Compound & Space group & System & Method & Remark & Result \\
\hline
α-quartz SiO2 & P3221 & Zr on Si's site next to interstitial O, charge +2, spin 1, about C1 symmetry, nucleus: O with 1 O at 1.22 Å, part of the defect and with the most spin & PBEsol on HSE06 geometries & - & ¹⁷O hyperfine coupling (Axx + Ayy + Azz)/3 -13.2 MHz; anisotropic ¹⁷O hyperfine coupling constant b (A∥ = a + 2b) 49.6 MHz; oxygen-17 quadrupole coupling constant (QCC) -9.02 MHz; net unpaired spin inside the atomic Voronoi polyhedron 1.081 electrons \\
HfO2 & Pca21 & aluminum incorporated on the hafnium sublattice (Al_Hf), charge +1, spin 1, about C1 symmetry, nucleus: O with 1 Al at 2.02 Å and 2 Hf at 2.16 to 2.31 Å, with the most spin, mean of 2 alike & r²SCAN on HSE06 geometries & a lower, rearranged state exists; the electron may be partly the host's own; in a test radical the isotropic part was over 25% off the all-electron value & ¹⁷O hyperfine coupling (Axx + Ayy + Azz)/3 -45.7 MHz; anisotropic ¹⁷O hyperfine coupling constant b (A∥ = a + 2b) -55.3 MHz \\
sapphire (Al2O3) & - & carbon incorporated on the oxygen sublattice (C_O), charge 0, spin 1, about C2 symmetry, nucleus: O with 4 Al at 1.85 to 1.98 Å, 2.8 Å from the atom with the most spin, mean of 2 alike & HSE & - & ¹⁷O hyperfine coupling (Axx + Ayy + Azz)/3 -7.07 MHz; anisotropic ¹⁷O hyperfine coupling constant b (A∥ = a + 2b) -2.93 MHz; oxygen-17 quadrupole coupling constant (QCC) 2.38 MHz; ηQ 0.40; net unpaired spin inside the atomic Voronoi polyhedron 0.033 electrons; atomic s spin population ρs (PAW sphere) 0.002 electrons \\
InGaZnO4 & P2/m & Al on Ga's site next to interstitial O, Ga and Zn ordered in rows, charge +1, spin 1/2, about Cs symmetry, nucleus: O with 1 Zn at 2.00 Å and 3 In at 2.15 to 2.18 Å, 3.77 Å from the atom with the most spin, mean of 2 alike & HSE & - & ¹⁷O hyperfine coupling (Axx + Ayy + Azz)/3 -5.32 MHz; anisotropic ¹⁷O hyperfine coupling constant b (A∥ = a + 2b) -4.86 MHz; oxygen-17 quadrupole coupling constant (QCC) 0.81 MHz; ηQ 0.67; net unpaired spin inside the atomic Voronoi polyhedron 0.027 electrons; atomic s spin population ρs (PAW sphere) 0.001 electrons \\